Calculated properties

WC predicts that Pb3ZnSe4 in P3m1, no. 156 has a formation energy from the elements of -0.37 eV atom⁻¹.
PW91 gives CsCuI3 in P6_3/mmc, no. 194 a theoretical E_gap of 0.00 eV.